DFT results

trimethylaluminum on Si(100)(2×1) with each dimer atom capped by one Br, intact molecule, surface coverage 0.85 nm^-2
functional: rev-vdW-DF2//r2SCAN+rVV10
remark: not checked against measurements; at best metastable, as a reacted form is lower in r2SCAN+rVV10
E_ads (vs. ½ Al2Me6): 0.06 eV

atomic O adsorbate on the Si-terminated NbSi2 (10-12) facet, O areal density 1.0 nm⁻², minimum-energy site
functional: rev-vdW-DF2
remark: this method missed its lab check on pure metals
ΔE_ads for H2O(g) + * → O* + H2(g) (negative if exothermic): -1.55 eV